Calculated properties

At the r2SCAN+rVV10 level, perovskite CaTiO3 with 3 Nd for Ca and 3 Al for Ti in 8 formula units (one quasi-random cell, stress-free, space group P1) (remark: not checked against measurements) shows a mean Ca–X distance (X = bonded atom) of 2.511 Å, a shortest Ca–ligand distance of 2.345 Å, an ECoN(Ca) of 8.4, a maximum Ca displacement from the ideal position of 0.28 Å, a mean Nd–X distance (X = bonded atom) of 2.524 Å and a shortest Nd–ligand distance of 2.370 Å.
According to r2SCAN+rVV10, defective CaTiO3 in the perovskite structure with 1 O vacancy and 2 Ti-site In per 8 f.u. (most stable configuration found, fully relaxed cell, P1 symmetry) (remark: not checked against measurements) has a mean Ca–X distance (X = bonded atom) of 2.434 Å, a shortest Ca–ligand distance of 2.294 Å, an ECoN(Ca) of 6.8, a maximum Ca displacement from the ideal position of 0.40 Å, a mean In–X distance (X = bonded atom) of 2.113 Å and a shortest In–ligand distance of 2.073 Å.